{"compound": "gas-phase dissociative ionization e⁻ + BMe2(hfac) → BMe(hfac)⁺ + CH3 + 2 e⁻", "system": "hfac: hexafluoroacetylacetonato", "method": "B2GP-PLYP-D3(BJ)//ωB97X-D3(BJ)", "remark": "not checked against measurements", "thermodynamic threshold (T = 0 K) [eV]": 9.20}
{"compound": "gas-phase dissociative electron attachment e⁻ + In(OH)(Me-amd)2 → In(Me-amd)2⁻ + OH", "system": "Me-amd: N,N'-dimethylacetamidinato", "method": "ωB97M-V//ωB97X-D3(BJ)", "remark": "not checked against measurements", "thermodynamic threshold (T = 0 K) [eV]": 2.53}
{"compound": "appearance of H⁺ from gaseous FeH(CO)3 under electron impact (co-products: Fe(CO)3 + 2 e⁻)", "method": "CCSD(T)//ωB97X-D3(BJ)", "remark": "not checked against measurements; some of this molecule's thresholds have a large triples correction; spin-contaminated", "thermodynamic threshold (T = 0 K) [eV]": 16.31}
{"compound": "gas-phase dissociative electron attachment e⁻ + Hf(OMe)4(OMe2) → Hf(OMe)3(OMe2) + OCH3⁻", "method": "PBE0-D3(BJ)//ωB97X-D3(BJ)", "remark": "not checked against measurements", "thermodynamic threshold (T = 0 K) [eV]": 3.51}
{"compound": "electron-impact dissociative attachment of ReI5 gas forming ReI4 and I⁻", "method": "CCSD(T)//ωB97X-D3(BJ)", "remark": "not checked against measurements", "thermodynamic threshold (T = 0 K) [eV]": -1.60}
{"compound": "gas-phase ion-pair formation e⁻ + Ni(CO)(PMe3) → Ni(PMe3)⁻ (as loosely held pieces) + CO⁺ + e⁻", "method": "CCSD(T)//ωB97X-D3(BJ)", "remark": "not checked against measurements; some of this molecule's thresholds have a large triples correction", "thermodynamic threshold (T = 0 K) [eV]": 16.55}
{"compound": "gas-phase dissociative electron attachment e⁻ + GeH(NMe2)2 → Ge(NMe2)2 + H⁻", "method": "CCSD(T)//ωB97X-D3(BJ)", "remark": "not checked against measurements", "thermodynamic threshold (T = 0 K) [eV]": 0.56}
{"compound": "EI channel yielding rearranged C5H7O2⁺ and neutral Pt(NH2) from gas-phase Pt(NH2)(C5H7O2), with 2 electrons outgoing", "system": "acac: acetylacetonato", "method": "PBE0-D3(BJ)//ωB97X-D3(BJ)", "remark": "not checked against measurements", "thermodynamic threshold (T = 0 K) [eV]": 11.90}
{"compound": "gas-phase dissociative ionization e⁻ + MnCp(CO)(PF3) → MnCp(CO)⁺ + PF3 + 2 e⁻", "method": "PBE0-D3(BJ)//ωB97X-D3(BJ)", "remark": "not checked against measurements; a ground state's spin is unsure", "thermodynamic threshold (T = 0 K) [eV]": 7.07}
{"compound": "gas-phase ion-pair formation e⁻ + La(iPr-fmd)3 → La(iPr-fmd)2⁺ + iPr-fmd⁻ + e⁻", "system": "iPr-fmd: N,N'-diisopropylformamidinato", "method": "r²SCAN-D4//ωB97X-D3(BJ)", "remark": "not checked against measurements", "thermodynamic threshold (T = 0 K) [eV]": 6.85}
{"compound": "the gas-phase dissociative ionization e⁻ + IrCp(NCMe) → Ir(NCMe) + Cp⁺ + 2 e⁻", "system": "NCMe: acetonitrile", "method": "B2GP-PLYP-D3(BJ)//ωB97X-D3(BJ)", "remark": "not checked against measurements", "thermodynamic threshold (T = 0 K) [eV]": 13.18}
{"compound": "the gas-phase dissociative ionization e⁻ + Cu(acac)(C2Me2) → Cu(C2Me2)⁺ + acac + 2 e⁻", "system": "C2Me2: 2-butyne, acac: acetylacetonato", "method": "PBE0-D3(BJ)//ωB97X-D3(BJ)", "remark": "not checked against measurements", "thermodynamic threshold (T = 0 K) [eV]": 10.19}
{"compound": "gas-phase dissociative ionization e⁻ + NbPhCl4 → NbCl4 + Ph⁺ + 2 e⁻", "method": "B2GP-PLYP-D3(BJ)//ωB97X-D3(BJ)", "remark": "not checked against measurements", "thermodynamic threshold (T = 0 K) [eV]": 10.53}
{"compound": "the gas-phase dissociative electron attachment e⁻ + LaCl2(OSiMe3) → LaCl(OSiMe3) + Cl⁻", "method": "B2GP-PLYP-D3(BJ)//ωB97X-D3(BJ)", "remark": "not checked against measurements", "thermodynamic threshold (T = 0 K) [eV]": 1.71}
{"compound": "the gas-phase dissociative ionization e⁻ + SiCl(NMe2)2 → SiCl(NMe2) + NMe2⁺ (rearranged) + 2 e⁻", "method": "PBE0-D3(BJ)//ωB97X-D3(BJ)", "remark": "not checked against measurements", "thermodynamic threshold (T = 0 K) [eV]": 7.86}
{"compound": "gas-phase dissociative ionization e⁻ + Mo(vtms)(CO)5 → Mo(vtms)(CO)4 + CO⁺ + 2 e⁻", "system": "vtms: vinyltrimethylsilane", "method": "B2GP-PLYP-D3(BJ)//ωB97X-D3(BJ)", "remark": "not checked against measurements; a structure keeps a stray imaginary mode", "thermodynamic threshold (T = 0 K) [eV]": 15.29}
{"compound": "the gas-phase ion-pair formation e⁻ + Y(vinyl)3 → Y(vinyl)2⁺ + C2H3⁻ + e⁻", "method": "PBE0-D3(BJ)//ωB97X-D3(BJ)", "remark": "not checked against measurements", "thermodynamic threshold (T = 0 K) [eV]": 8.13}
{"compound": "the gas-phase dissociative ionization e⁻ + AlCl(NMe2)2 → Al(NMe2)2⁺ + Cl + 2 e⁻", "method": "CCSD(T)//ωB97X-D3(BJ)", "remark": "not checked against measurements", "thermodynamic threshold (T = 0 K) [eV]": 11.51}
{"compound": "gas-phase dissociative electron attachment e⁻ + Pt(CO)3(CNMe) → Pt(CO)3⁻ + CNMe", "system": "CNMe: methyl isocyanide", "method": "ωB97M-V//ωB97X-D3(BJ)", "remark": "not checked against measurements", "thermodynamic threshold (T = 0 K) [eV]": -0.34}
{"compound": "gas-phase electron-impact dissociative ionization e + TaF5(AsH3) → TaF4(AsH3)⁺ + F + 2e", "method": "CCSD(T)//ωB97X-D3(BJ)", "remark": "not checked against measurements", "thermodynamic threshold (T = 0 K) [eV]": 12.84}
{"compound": "gas-phase dissociative ionization e⁻ + Cr(CO)4(NCMe) → Cr(CO)4⁺ + MeCN + 2 e⁻", "system": "NCMe: acetonitrile", "method": "B2GP-PLYP-D3(BJ)//ωB97X-D3(BJ)", "remark": "not checked against measurements; a ground state's spin is unsure", "thermodynamic threshold (T = 0 K) [eV]": 9.55}
{"compound": "electron-impact dissociative ionization of gaseous CuF(hfac) to neutral CuF and a rearranged hfac⁺ cation, with 2 electrons leaving", "system": "hfac: hexafluoroacetylacetonato", "method": "B2GP-PLYP-D3(BJ)//ωB97X-D3(BJ)", "remark": "not checked against measurements", "thermodynamic threshold (T = 0 K) [eV]": 12.88}
{"compound": "the gas-phase dissociative electron attachment e⁻ + Mg(OH)(dmap) → Mg(dmap)⁻ + OH", "system": "dmap: 1-dimethylamino-2-propoxo", "method": "PBE0-D3(BJ)//ωB97X-D3(BJ)", "remark": "not checked against measurements", "thermodynamic threshold (T = 0 K) [eV]": 4.03}
{"compound": "the gas-phase dissociative electron attachment e⁻ + Al(CH2tBu)Cl2 → Al(CH2tBu)Cl + Cl⁻", "method": "CCSD(T)//ωB97X-D3(BJ)", "remark": "not checked against measurements", "thermodynamic threshold (T = 0 K) [eV]": 1.57}
{"compound": "gas-phase dissociative electron attachment e⁻ + BMe2(OtBu) → BMe(OtBu) + CH3⁻", "method": "CCSD(T)//ωB97X-D3(BJ)", "remark": "not checked against measurements", "thermodynamic threshold (T = 0 K) [eV]": 4.17}
{"compound": "gas-phase dissociative ionization e⁻ + TeMe(NiPr2) → TeMe + NiPr2⁺ (rearranged) + 2 e⁻", "method": "r²SCAN-D4//ωB97X-D3(BJ)", "remark": "not checked against measurements", "thermodynamic threshold (T = 0 K) [eV]": 6.19}
{"compound": "gas-phase dissociative ionization e⁻ + Mg(SiMe3)Cl → MgCl⁺ + SiMe3 + 2 e⁻", "method": "CCSD(T)//ωB97X-D3(BJ)", "remark": "not checked against measurements", "thermodynamic threshold (T = 0 K) [eV]": 10.18}
{"compound": "gas-phase dissociative ionization e⁻ + MgCl(OtBu) → MgCl⁺ + OtBu + 2 e⁻", "method": "CCSD(T)//ωB97X-D3(BJ)", "remark": "not checked against measurements", "thermodynamic threshold (T = 0 K) [eV]": 11.99}
{"compound": "gas-phase dissociative ionization e⁻ + GaH2(NMe2) → GaH2 + NMe2⁺ (rearranged) + 2 e⁻", "method": "PBE0-D3(BJ)//ωB97X-D3(BJ)", "remark": "not checked against measurements", "thermodynamic threshold (T = 0 K) [eV]": 9.18}
{"compound": "gas-phase dissociative ionization e⁻ + CoCp(C2Me2)(CO) → Co(C2Me2)(CO)⁺ + Cp + 2 e⁻", "system": "C2Me2: 2-butyne", "method": "r²SCAN-D4//ωB97X-D3(BJ)", "remark": "not checked against measurements", "thermodynamic threshold (T = 0 K) [eV]": 9.72}
{"compound": "the gas-phase dissociative ionization e⁻ + Mo(CO)5(py) → Mo(CO)5⁺ + pyridine + 2 e⁻", "system": "py: pyridine", "method": "r²SCAN-D4//ωB97X-D3(BJ)", "remark": "not checked against measurements", "thermodynamic threshold (T = 0 K) [eV]": 9.94}
{"compound": "gas-phase dissociative electron attachment e⁻ + TeMe(NEt2) → Te(NEt2)⁻ + CH3", "method": "PBE0-D3(BJ)//ωB97X-D3(BJ)", "remark": "not checked against measurements", "thermodynamic threshold (T = 0 K) [eV]": 0.43}